DFT results

calcium magnesium antimonide CaMg2Sb2 (P-3m1) by DFT (PBEsol) => electron effective mass 0.29 m_e